| Formula | Symmetry | System | Theory | Result |
|---|---|---|---|---|
| Ca₅Ag | C2/m | neutral vacancy on the silver sublattice (VAg), Ca-rich case, periodic cell with 36 atoms | PET-MAD-S 1.6 (machine-learned potential) | defect formation enthalpy ΔHf 0.38 eV |
| Hf₂CoSi₂ | C2/m | - | hybrid DFT (HSE06) | D(E) averaged from about 0.4 eV below to about 0.4 eV above EF 0.421 states/eV per atom |